Q: What does r²SCAN give for Ga5PAs3Sb (space group R3m) (lattice parameters set to In5PAs3Sb values) (remark: without LO-TO splitting)?
A: The highest phonon wavenumber at q = 0 (without LO–TO splitting) is 268 cm-1.

Q: What does PET-OMat-S (machine-learned potential) give for B2 AlFe (remark: without LO-TO splitting)?
A: The highest phonon wavenumber at q = 0 (without LO–TO splitting) is 342 cm-1.

Task: estimate the PET-OMat-S (machine-learned potential) result for CuPt-type In0.5Ga0.5As (+1.6% isotropic strain within the (0001) plane) (remark: without LO-TO splitting).
Answer: highest phonon wavenumber at q = 0 (without LO–TO splitting) 229 cm-1

Task: estimate the PBEsol result for ordered Ge1.5Si1.5N4 (space group P-6) (remark: without LO-TO splitting).
Answer: highest phonon wavenumber at q = 0 (without LO–TO splitting) 977 cm-1

Q: What does MACE-MPA-0 (machine-learned potential) give for Cs2SnPbBr3Cl3 (space group Pmmm) (remark: without LO-TO splitting)?
A: The highest phonon wavenumber at q = 0 (without LO–TO splitting) is 260 cm-1.

Q: What does GFN1-xTB (tight binding) give for ordered InP0.8As0.2 (space group R3m) (remark: without LO-TO splitting)?
A: The highest phonon wavenumber at q = 0 (without LO–TO splitting) is 349 cm-1.

Q: What does MACE-MPA-0 (machine-learned potential) give for ordered RuSn0.25Si0.75 (space group R3) (remark: without LO-TO splitting)?
A: The highest phonon wavenumber at q = 0 (without LO–TO splitting) is 391 cm-1.

Task: estimate the LDA result for cubic NbKO3 (+2.4% uniaxial deformation along [111]) (remark: without LO-TO splitting).
Answer: highest phonon wavenumber at q = 0 (without LO–TO splitting) 534 cm-1
In the lab, unstrained NbKO3 (cubic, Pm-3m) shows a highest zone-centre phonon of 815 cm⁻¹ (1180 K, LO3 mode, IR reflectance).